Computed values

Compound & Symmetry & Functional & Remark & Density of states within about 0.2 eV of the Fermi energy [states/eV per atom] \\
\hline
HfZrTiN$_3$ & P3m1 & RPBE & - & 0.345 \\
In$_2$GaSb$_3$ & P3m1 & revPBE & doubtful & 0.032 \\